Computed values

| formula | symmetry | case | method | remark | result |
|---|---|---|---|---|---|
| cubic K4ICl3 | No. 221 | - | AM05 | - | ΔEf -1.9 eV per atom |
| Ag3Cu | P4/nmm | Au substituting for Cu, 25% Au | AM05 | - | DOS near EF (about ±0.4 eV) 0.281 states/eV per atom |
| Al13Ge2P10Sb5 | C2 | far pair | HSE06 | doubtful | computed largest energy gap near the Fermi level 0.608 eV |
| tetragonal ZrTa2Al4 | No. 139 | neutral antisite Al on the Zr sublattice (AlZr), 28-atom supercell, elemental reference states | OFR2 | doubtful: it includes the strain energy of another functional's geometry | E_f 3.0 eV |
| monoclinic Sn2Si6C7Ge | No. 8 | neutral antisite Ge on the Sn sublattice (GeSn) (site 1 of 2), 32-atom supercell, elemental reference states | PBEsol | - | E_f -1.0 eV |
| tetragonal Ca4SnP(101) slab | No. 123 | 16.4 Å thick layer | HSE06 | - | DOS near EF (about ±0.2 eV) 0.317 states/eV per atom |
| monoclinic VTeSe4 | No. 12 | Bi dopant on a Te site (Bi_Te), on 1 of 6 sublattice sites | HSE03 | - | net μ_spin per cell 6.459 μ_B; largest atomic spin magnetic moment 1.693 μ_B |
| monoclinic CoIn2Te4 | No. 5 | - | PBEsol | - | DOS near EF (about ±0.4 eV) 0.543 states/eV per atom; spin polarization near EF -39.59 %; largest atomic spin magnetic moment 1.791 μ_B |
| orthorhombic MnCo5Ni4 | No. 47 | - | MEAM (force field) | - | incompressibility 198 GPa |
| rhombohedral Mg3Au2Ag2 | No. 166 | - | MACE-MPA-0 (machine-learned potential) | - | GH 17.08 GPa; aggregate Young's modulus Y (VRH) 47.21 GPa; stiffness matrix element C11 116.5 GPa; stiffness matrix element C12 53.38 GPa; stiffness matrix element C13 33.81 GPa; stiffness matrix element C33 125.6 GPa |
| monoclinic Sc2Al3SiGe | No. 8 | - | r2SCAN | - | transverse wave speed cT in a polycrystalline solid 4.394 km s⁻¹; elastic Debye temperature θD 559.2 K |
| orthorhombic TaPd2 | No. 71 | Pb dopant on a Pd site (PbPd), on 1 of 18 sublattice sites | BEEF-vdW | doubtful: it includes the strain energy of another functional's geometry | energy of substitution 1.8 eV |